First-principles data

We ran rev-vdW-DF2//r²SCAN+rVV10 on the etch step (*Si)(*SiH)2SiF + H2O(g) → (*SiH)2SiF(OH) + *SiH (H2O breaking the Si-Si back bond) on Si(110), with one H on each top Si atom (1.25 nm² cell) (remark: not checked against measurements) and found that its adsorption energy before reaction (negative if bound) is -0.22 eV and its reaction energy (from the separated reactants to the product) is -0.50 eV.